Ir [Fm-3m], cleavage through a sheet of La on Ir sites in the (111) plane, 3.91 La per nm² or 1 per 4 primitive cells of the plane, neutral cell, cut between atomic planes 2.22 Å apart / r2SCAN (remark: this method missed its lab check; r2SCAN probably overstates the clean faces' magnetism) / change in relaxed ideal work of fracture per La atom (energy at the new surface minus that in the bulk, negative if embrittling) -4.24 eV / relative shift of the relaxed separation work from the pure-crystal value -52.6 %